Simulation summary

We ran TASK on AlIn3P2Sb2 (space group Amm2) and found that its calculated smallest direct gap is 1.008 eV.

We ran DFT-HSE06 on YZnIn (space group C2/m) and found that its density of states within about 0.2 eV of the Fermi level is 0.523 states/eV per atom.

When In2Al3As3Sb2 (space group Imm2) is calculated with PET-MAD-S 1.6 (machine-learned potential), the volume is 27.5 Å³ per atom.

When ScSrBa2O6 (space group Fm-3m) (pressure: 6 GPa) is calculated with SevenNet-l3i5 (machine-learned potential), the volume is 16.3 Å³ per atom.

When CoRuMo (space group P6_3/mmc) ([1-100] axis strained by +2.25%, remaining dimensions unchanged) is calculated with DFT-PBEsol, the density of states within about 0.2 eV of the Fermi level is 0.680 states/eV per atom, the energy relative to the unstrained cell is 9.950 meV/atom and the uniaxial stress, positive in tension is 11.13 GPa.

When TaCa2O3 (space group Immm) is calculated with WC, the density of states within about 0.2 eV of the Fermi level is 0.405 states/eV per atom.

When Al5NiCoTa (space group Pmm2) (cell parameters taken from TaNbNiAl5) is calculated with MACE-MPA-0 (machine-learned potential), the bulk modulus is 92 GPa.

We ran DFT-PBEsol on PdPtIr3 (space group R3m) (pressure: 2.5 GPa) and found that its volume is 14.2 Å³ per atom.

When ZnFe2Mn (space group P4/mmm) is calculated with optB86b-vdW, the calculated band gap is 0.00 eV.

When Bi4SrBaO12 (space group C2/m) ((001) plane strained biaxially by +0.8%) is calculated with DSH, the calculated smallest direct gap is 3.806 eV.

We ran TM on Rb2SrCaAsP (space group Pm) and found that its electron effective mass is 0.25 electron masses.

We ran DFT-r2SCAN on CrSO4 (space group C2/c) and found that its volume is 13.6 Å³ per atom.